DFT results

Crystal & Symmetry & Theory & Result \\
\hline
Ca2AuBi & P4/mmm & r2SCAN+rVV10 & ε$_{2}$^inter(3 eV) 6.8; ε$_{2}$^inter(5 eV) 5.6 \\
rhombohedral manganese ditelluride & #166 & r2SCAN+rVV10 & size of the spin moment per manganese atom with spin-orbit interaction included 3.63 μ_B; size of the spin moment per tellurium atom with spin-orbit interaction included 0.19 μ_B; net spin moment μ$_{S}$ from a spin-orbit calculation 3.17 μB per formula unit \\
rhombohedral Sr$_{4}$N$_{2}$HBr & #166 & r²SCAN & E$_{hull}$ 4 meV atom⁻¹; cohesive energy 3.69 eV/atom; density 4.31 g/cc \\
SmMoO4F & P21/c & r²SCAN & electric field gradient (EFG) V$_{zz}$ at molybdenum nuclei 5.34 ×10²¹ V/m²; η$_{Q}$(Mo) 0.79; magnitude of the Mo quadrupole coupling constant 2.84 MHz; highest zero-field quadrupole resonance frequency of the Mo nuclei 0.778 MHz; electric field gradient (EFG) V$_{zz}$ at fluorine nuclei -2.32 ×10²¹ V/m²; η$_{Q}$(F) 0.84 \\